| crystal | symmetry | case | method | remark | result |
|---|---|---|---|---|---|
| MoAg2 | Immm | - | PBEsol | doubtful | largest spin moment on one atom 0.704 μB |
| VCo4Ga3 | Cmcm | at 2.5 GPa | PBEsol | - | lattice constant a 5.612 Å; lattice constant b 11.40 Å; lattice constant c 5.673 Å; density 9.071 g/cm³; mean distance to the nearest neighbour 2.433 Å; shortest distance from V to its first shell of neighbours 2.426 Å |
| NaAu3ZrTe4 | P-42m | - | vdW-DF3-opt2 | - | energy relative to the P-43m order 116.1 meV/atom |
| ZrNbSi2Bi2 | P4mm | +1.2% uniaxial strain along [001] | HSE06 | doubtful | density of states within about 0.2 eV of the Fermi level 0.232 states/eV per atom |
| Nb4Ir3Rh | Pmmm | - | r2SCAN | - | calculated band gap 0.00 eV |
| Sr2ScPt4Ga3 | P-4m2 | - | LDA | - | volume 19.2 Å³ per atom |
| Os3Ge | Pm-3m | using the Fe3Ge cell parameters | PBEsol | - | mean distance to the nearest neighbour 2.534 Å; mean distance from the Os site to its 12 nearest neighbours 2.534 Å |
| Sr2ZnPBi | P2_1/m | - | HSE06 | - | calculated smallest direct gap 0.817 eV |